HfO2 [Pca21], Sr on Hf's site next to Y on Hf's site, charge 0, spin 1/2, about C1 symmetry, nucleus: O with 2 Hf at 2.06 Å, 1 Y at 2.25 Å and 1 Sr at 2.86 Å, 2.61 Å from the atom with the most spin | hybrid DFT (HSE06) (remark: a lower, rearranged state exists; the electron may be partly the host's own) | PAW-sphere p spin population of the atom 0.051 electrons
dissociation of adsorbed SiHCl₃ into adsorbed SiHCl₂ and Cl on the Si-terminated C54-TiSi₂(111) surface precovered with 3.7 N(CH₃)₂/nm², 1.36 nm² cell | rev-vdW-DF2 (remark: this method missed its lab check on clean surfaces' barriers; the layer rearranges into a higher form than its reference, and a lower one may exist; the barrier may be too high, as the path starts above the reactants' lowest state; the surface itself rearranges; only an estimate, as no saddle converged) | reverse barrier referenced to the products adsorbed separately 1.38 eV
Li/Hf co-substituted wurtzite AlN with cation-site fractions of 2.08% Li and 4.17% Hf, stress-free, one quasi-random Al45Hf2LiN48 cell, lowest unconstrained path found for polarization reversal in 48 formula units | HSE06 on r²SCAN+rVV10 geometries | calculated band gap (at the transition state) 4.47 eV
oxygen vacancy (V_O) close to the interface between amorphous La₂O₃ and amorphous SiO₂, 3.3 Å into the amorphous SiO2 from interface 1, at a site bonded to 2 Si | hybrid DFT (HSE06) (remark: one site in one model) | integrated spin density in charge state 0 0.00 Bohr magnetons | shortest Si-Si distance across the vacancy in charge state 0 2.55 angstrom
gaseous SbH2(OEt), name: ethoxodihydridoantimony | G0W0@ωB97X-D3(BJ)//ωB97X-D3(BJ) | binding energy of occupied level 1, counted from the highest, with levels of like energy grouped 9.9 eV
amorphous ternary oxide containing indium and zinc in a mole ratio of 5 to 1, O atom (neighbours Zn at 1.99 Å (which has 4 O), In at 2.11 Å (6 O), In at 2.12 Å (5 O); 3.23 Å from the defect) at an O vacancy (charge 0; the missing O was bonded to 3 In and 1 Zn; nearest metals In at 2.0 Å, In at 2.2 Å, In at 2.5 Å, Zn at 3.3 Å and In at 3.5 Å) | HSE06 on r²SCAN geometries (remark: such values missed their lab check; a learned potential made the glass; it may ionize in a larger cell) | ¹⁷O quadrupole coupling constant (C_Q) 4.96 MHz | quadrupole asymmetry parameter η 0.56
N in a subsurface interstitial site of stepped Ir(211), the most weakly bound atom of an adsorbed layer of 5.5 N atoms/nm² (4 per cell), with the others left on the surface, most stable site up to 2.15 Å deep | rev-vdW-DF2 | vertical offset of N above the highest atoms of the clean substrate -0.91 angstrom | nearest-neighbor N–Ir distance 1.93 angstrom | distance between N and its nearest N neighbour in the adsorbed layer 2.87 angstrom | Bader charge on N -0.78 e
amorphous ternary oxide containing indium and zinc in a mole ratio of 1 to 3, O atom (bonded to 2 In and 2 Zn; 3.39 Å from the defect) at interstitial H (charge +1; as a hydroxyl; nearest metals Zn at 2.4 Å, Zn at 2.5 Å, In at 2.6 Å, In at 2.7 Å and In at 2.7 Å) | HSE06 on r²SCAN geometries (remark: such values missed their lab check; a learned potential made the glass) | ¹⁷O quadrupole coupling constant (C_Q) 2.79 MHz
β-gallium(III) oxide [No. 12], S_O center, on the O site with 3 Ga neighbours at a mean 1.91 Å, net spin 1 μB at charge +3 and 0 μB at charge +2 | DD-r²SCAN (remark: one charge is never the lowest (negative U)) | (+2/+3) level relative to the valence band maximum 1.21 eV | (+2/+3) level's depth below the conduction band minimum 4.33 eV
hexagonal germania, Al_Ge–Hf_Ge pair, charge 0, spin 1/2, about C1 symmetry, nucleus: Al with 4 O at 1.71 to 1.81 Å, part of the defect, 1.81 Å from the atom with the most spin | hybrid DFT (HSE06) (remark: HSE06, which gave the structure, may spread the hole too far; the isotropic part lacks core polarization) | principal ²⁷Al hyperfine coupling of smallest magnitude -27.9 MHz | intermediate-magnitude principal value of the ²⁷Al hyperfine tensor -29.9 MHz | largest-magnitude principal component of A(²⁷Al) -30.3 MHz
F-covered monoclinic ZrO₂(1̄11), 18.0 F atoms/nm², ligand transfer F* + NbCl5 → Cl* + NbFCl4, which hands Cl to a top Zr atom (originally bonded to 5 F and 3 O), 1.33 nm² cell | rev-vdW-DF2//r²SCAN+rVV10 (remark: not checked against measurements; other bonds change too; the product has a lower form; the starting site has a lower form; the surface is metastable, as it has a lower form) | ΔEr from isolated reactants to desorbed products 0.96 eV | energy to desorb the gaseous product 1.05 eV
elementary step SiCl₃OH* → SiCl₃* + OH* on the Si-terminated tetragonal WSi₂(112) slab bearing 12.9 O per nm², 1.24 nm² cell | RPBE//rev-vdW-DF2 (remark: the surface itself rearranges; may include a further rebuilding of the surface; only an estimate, as no saddle converged; it binds differently on the clean surface; the clean surface's value is doubtful) | change in transition-state energy from the clean surface, with both energies relative to the gas 0.86 eV
amorphous In-Ga oxide (In:Ga = 1:1), In atom (bonded to 6 O; 2.80 Å from the defect) at two interstitial H from a split H2 (charge 0; as one H on metal and a hydroxyl; the metals nearest to either H are In at 1.8 Å, Ga at 2.3 Å, In at 2.7 Å, In at 2.7 Å and In at 2.8 Å) | HSE06 on r²SCAN geometries (remark: such values missed their lab check, which had only other elements; a learned potential made the glass) | ¹¹⁵In quadrupolar coupling constant C_Q 120 MHz
6-cation-layer (101̄1) free-standing slab of La₂O₃ in the hexagonal P-3m1 phase, indexed on a 3.9 × 3.9 × 6.1 Å cell, 2×1 cell, with 5 H2O taken up on each face per 55 Å² cell | PBEsol on r²SCAN+rVV10 geometries (remark: the same calculation in r2SCAN+rVV10 missed its lab check) | γ_surf (mean of both faces, relative to the crystal and free H2O at 0 K) -0.85 J m-2 | adsorption energy per H₂O relative to the bare film (negative if favorable) -1.394 eV
RuO2 [P42/mnm], Cl migration by the interstitial mechanism, at rest Cl takes a site of O and pushes that atom out, in the slowest direction, within the (001) plane | PBEsol + harmonic transition-state theory on rescaled r²SCAN geometries and vibrations (remark: not checked against measurements; run without spin, though r2SCAN would give the crystal moments; one saddle of the network is mostly a move of host atoms, with an assumed prefactor; an unconverged hop may be higher; most of the impurity would be trapped at vacancies, so a measured diffusivity would be lower; reaching this path from the most stable site may cost more) | log10 of the diffusion coefficient in m²/s at 100 °C -16.8 | log10 of the diffusion coefficient in m²/s at 400 °C -12.8 | log10 of the diffusion coefficient in m²/s at 800 °C -10.9 | activation energy for diffusion from the Arrhenius slope at 400 °C 0.67 eV | log₁₀[D₀/(m² s⁻¹)] at 400 °C -7.7
surface decomposition of SiI₂N(CH₃)₂* to SiIN(CH₃)₂* + I* on the Si termination of Mo₅Si₃(110) | harmonic transition-state theory on optB88-vdW//rev-vdW-DF2 (remark: the same calculation in rev-vdW-DF2 missed its lab check on barriers) | log10 kf(200 °C) in s⁻¹ 11.4 | log10 kf(300 °C) in s⁻¹ 11.6 | log10 kf(400 °C) in s⁻¹ 11.8 | log10 of the reverse reaction rate per site in s⁻¹ at unit coverages and 300 °C 1.6
scission of the Sn-O linkage in Sn(OH)₃-OZn(OH)(H₂O)₂, a cluster model for an oxide containing In, Ga, Zn or Sn such as IGZO or ITO, by HF in water, 3 further explicit waters, etchant at 1 mol/L, a path on which the metal first binds the new group | LC-ωPBE-D3(BJ)/SMD//B3LYP-D4 (remark: this method missed its lab check; the change with temperature is unreliable; the metal has fewer neighbors than in many solids, so may react far more easily than its film; the metal may hold too few waters; ωB97M-V's barriers on metals are below measured ones; forms with a further bridge, which can be much lower, were left out) | lg(k/s⁻¹) per bond from Eyring theory at 80 °C and c(etchant) = 1 mol/L 3.5
CC(O)O adsorbed on Pt(111) | rev-vdW-DF2 (remark: this method missed its lab check) | formation energy referenced to gas-phase CH₄, H₂O and H₂ 3.96 eV
O-precovered Ru(0001) (0.25 ML, hcp sites, 2×2), C atom (bonded to 2 H, N and C; C-N 1.49 Å, C-C 1.52 Å; one of 2 alike) of intact adsorbed SiH2(NEt2)2, coverage 0.57 per nm² | PBEsol ΔSCF on r²SCAN+rVV10 geometries (remark: its lab check passed, but had no case like this; partly dissociated, with a bond stretched by over 18%; at best metastable, as a reacted form is lower; a bond of the surface opens) | C 1s core-level binding energy (CLBE, Fermi-level reference, aligned to one measured peak) 285.79 eV
HfO2/SiO2 on Si(001), Si atom (bonded to 1 O at 1.66 Å, 1 S at 2.13 Å and 2 Si at 2.29 to 2.31 Å; bonded to the added S; 0.8 Å into the Si from the Si/SiO2 interface at the channel's upper face) at a Si dangling bond (backed by two Si and one O) with added SH (charge 0; at the Si/SiO2 interface at the channel's upper face) in a stack | r²SCAN ΔSCF on HSE06 geometries (remark: atoms' shifts narrowly missed their lab check; one small model of the interface; the frozen core made Si's shifts 12% too large in test molecules) | ΔEB(Si 2p) referenced to the mean EB inside the Si without the defect 1.29 eV
amorphous In-Ga oxide (In:Ga = 1:5), O atom (bonded to 3 Ga; 3.65 Å from the defect) at interstitial H (charge +1; as a hydroxyl; nearest metals Ga at 2.4 Å, Ga at 2.5 Å, In at 2.5 Å, Ga at 2.7 Å and Ga at 3.3 Å) | LAK on r²SCAN geometries (remark: such values missed their lab check; a learned potential made the glass) | ¹⁷O quadrupole coupling constant (C_Q) 4.46 MHz
one additional O atom incorporated in an amorphous W₃₉Si₂₃N₃₈ matrix, in one cell, at the most stable site, with nearby atoms Si 1.69, Si 1.70, W 2.31 Å away | DFT (r2SCAN) (remark: a most stable site has a host atom moved to another place, and a lower one may have been missed; a learned potential made the glass) | oxygen vibrational wavenumber in the fixed host (lowest of three modes) 379 1/cm | rigid-host ν_vib(O) for the middle of the three modes 469 1/cm | oxygen vibrational wavenumber in the fixed host (highest of three modes) 739 1/cm
zinc selenide, Ge_Zn center, neutral | r²SCAN + T-matrix and Boltzmann transport (remark: this method missed its lab check) | κ_lat(300 K) at a defect concentration of 1×10¹⁷ cm⁻³ 18.1 W/(m·K) | lattice thermal conductivity κL (300 K, 1e18 defects/cm³) 17.7 W/(m·K) | lattice thermal conductivity (LTC) with 1 × 10^19 defects/cm^3 at T = 300 K 15.4 W/(m·K) | κL at 300 K with 1 × 10²⁰ defects/cm³ 10.1 W/(m·K) | κL at 300 K with 1 × 10²¹ defects/cm³ 4.59 W/(m·K)
Si–O bond cleavage in Si(OSiH₃)F₂-OSiH₃ (a cluster model of SiO₂) by F⁻ in aqueous solution, 2 further explicit waters, etchant at 1 mol/L, associative path | ωB97M-V/C-PCM//B3LYP-D4 (remark: this method missed its lab check; no saddle was found, so a constrained structure stands in for it; in ωB97M-V/SMD it lies below a neighboring minimum, so is no barrier from that side) | relative Gibbs energy of TS1 (Si-F formation, 25 °C, separated reactants taken as zero) 34.6 kJ/mol